According to r²SCAN+rVV10, the reaction SiH2Cl2(g) → SiHCl2* + H* (dissociative adsorption; SiHCl2 goes to the Ge atom and H to the Si atom) at two neighbouring rebonded atoms at a step's foot (bare Si and bare Ge) on stepped silicon (001)-(2×1) surface, rebonded SB edge structure, all other surface sites capped by H (4.73 nm² cell) has a Si–Ge distance for the bond formed in the reaction, in the product of 2.37 Å and a H–Si distance for the bond formed in the reaction, in the product of 1.49 Å.